Calculated properties

| compound | symmetry | theory | result |
|---|---|---|---|
| Ru₂MnCsO₈ | P-1, no. 2 | r2SCAN shifted to the HSE06 gap | RI (long-wavelength limit) 2.48; ε∞ 6.14; RI at 589 nm 3.95; optical birefringence (λ → ∞) 0.462; birefringence (λ = 589 nm) 2.448; absorption threshold for vertical transitions at α = 1 μm⁻¹ 1.93 eV |
| ScMnF₅ | C2/c, no. 15 | r2SCAN+U shifted to the HSE06 gap | RI (long-wavelength limit) 1.48; ε∞ 2.19; RI at 589 nm 1.49; optical birefringence (λ → ∞) 0.043; birefringence (λ = 589 nm) 0.046; Abbe no. 66 |
| RbY5Se8 | C2/m | r2SCAN+rVV10 shifted to the HSE06 gap | RI (long-wavelength limit) 2.40; ε∞ 5.74; RI at 589 nm 2.58; optical birefringence (λ → ∞) 0.090; birefringence (λ = 589 nm) 0.124; absorption threshold for vertical transitions at α = 1 μm⁻¹ 2.80 eV |
| NaC10NF14 | P-1 | r2SCAN+rVV10 shifted to the HSE06 gap | RI (long-wavelength limit) 1.56; ε∞ 2.44; RI at 589 nm 1.58; optical birefringence (λ → ∞) 0.222; birefringence (λ = 589 nm) 0.247; Abbe no. 37 |
| Al₃ScN₄ | Cm, no. 8 | r2SCAN shifted to the HSE06 gap | RI (long-wavelength limit) 2.14; ε∞ 4.58; RI at 589 nm 2.19; optical birefringence (λ → ∞) 0.039; birefringence (λ = 589 nm) 0.044; Abbe no. 31 |
| PaAc₃Rb₃Se₈ | R-3m, no. 166 | r2SCAN+rVV10 shifted to the HSE06 gap | RI (long-wavelength limit) 2.07; ε∞ 4.28; RI at 589 nm 2.15; optical birefringence (λ → ∞) 0.123; birefringence (λ = 589 nm) 0.147; absorption threshold for vertical transitions at α = 1 μm⁻¹ 4.14 eV |
| AlBiAg₂S₄ | Pmn2₁, no. 31 | r2SCAN shifted to the HSE06 gap + SOC | RI (long-wavelength limit) 2.68; ε∞ 7.16; RI at 589 nm 3.36; optical birefringence (λ → ∞) 0.381; birefringence (λ = 589 nm) 1.074; absorption threshold for vertical transitions at α = 1 μm⁻¹ 1.99 eV |
| Ag₃Ce₂LiS₆ | C2/m, no. 12 | r2SCAN shifted to the HSE06 gap | RI (long-wavelength limit) 3.13; ε∞ 9.79; RI at 589 nm 3.35; optical birefringence (λ → ∞) 0.314; birefringence (λ = 589 nm) 0.618; absorption threshold for vertical transitions at α = 1 μm⁻¹ 1.39 eV |